formula	space group	system	theory	remark	result
Ni5AlS2	I4/mmm, #139	-	mBEEF	-	DOS near EF (about ±0.4 eV) 0.502 states/eV per atom
ordered Cd0.25Hg0.5Zn0.25Te	R3m, #160	-	DFT-HSE06	-	computed widest gap in the density of states around EF 0.573 eV; computed E_LUMO − E_HOMO 0.573 eV
reidite (ZrSiO4)	-	B dopant on a Si site (B_Si), 1-in-10 replacement	DFT-r2SCAN	-	net spin magnetisation per cell 1 μ_B; largest on-site spin moment 0.170 μ_B
PdAu2Zn2	R-3m	-	r2SCAN+SOC	-	DOS near EF (about ±0.2 eV) 0.210 states/eV per atom
Ca2AuGa	Amm2, #38	(010)-oriented surface, d_slab = 8.2 Å	DFT-HSE06	-	WF 3.07 eV
Ni2AuSe3	P-3m1, #164	In dopant on an Au site (In_Au), 1-in-6 replacement	MACE-MPA-0 (machine-learned potential)	-	substitutional energy -0.96 eV
AlGeP	P3m1, #156	(11-20)-oriented surface, d_slab = 7.8 Å	DFT-PBEsol	-	IP 5.15 eV
CsPH	P1, #1	neutral H vacancy (V_H) (3-fold site), 36-site supercell	DSH	-	computed widest gap in the density of states around EF 3.251 eV; computed E_LUMO − E_HOMO 3.251 eV; net spin magnetisation per cell 1 μ_B; largest on-site spin moment 0.240 μ_B
Sc5Ge3	P63/mcm	Na substituting for Sc (15-fold site), 1 in 20	DFT-r2SCAN	-	substitutional energy 1.93 eV
PdBiSe	P3m1	neutral N interstitial, 27-atom cell, from the pure elements	rev-vdW-DF2	doubtful: it includes the strain energy of another functional's geometry	energy of formation 1.66 eV
WMoSeTe3	-	neutral Mo-on-W antisite in a sheet, 36-atom cell, from the pure elements	PET-OMat-S (machine-learned potential)	-	energy of formation -0.54 eV
ordered In0.5Al0.5As0.5Sb0.5	P-4m2, #115	-	DFT-HSE06	-	computed widest gap in the density of states around EF 0.849 eV; computed E_LUMO − E_HOMO 0.849 eV
ZnGeO3	Pnma	Ag substituting for Zn, 1 in 8	DFT-PBEsol	-	net spin magnetisation per cell 1 μ_B; largest on-site spin moment 0.416 μ_B
YRu2Zn2C	P4/mmm	Cl substituting for C, 1 in 4	DFT-r2SCAN	-	lattice constant a 4.116 Å; unit-cell parameter c 5.532 Å; avg. dopant–NN distance (4 neighbors) 2.313 Å; relative change in volume per atom 4.441 %
V9MoW	Cm, #8	-	PET-OMat-S (machine-learned potential)	-	ΔHf -0.04 eV/atom
SrMn2Ge2	I4/mmm, #139	In dopant on a Ge site (In_Ge), 1-in-10 replacement	DFT-r2SCAN	-	DOS near EF (about ±0.4 eV) 0.407 states/eV per atom; DOS spin polarization near EF 0.84 %; net spin magnetisation per cell 39.17 μ_B; largest on-site spin moment 4.042 μ_B